DFT-HSE06 predicts that the (001) surface of BaPdZn2 [Cmcm] (7.6 Å film) has a near-Fermi-level density of states (DOS, window half-width ≈ 0.2 eV) of 0.355 states/eV per atom.